DFT results

W monomer on Mo(110) with a quarter of the first-layer atoms replaced by In | r2SCAN+rVV10 (remark: the added element's arrangement is assumed) | distance to the nearest Mo atom (at its lowest site) 2.43 Å | height above the clean surface's outermost atom (at its lowest site) 1.17 Å | Bader charge (at its lowest site) -0.18 e | magnitude of its Hirshfeld spin moment (at its lowest site) 0.00 μB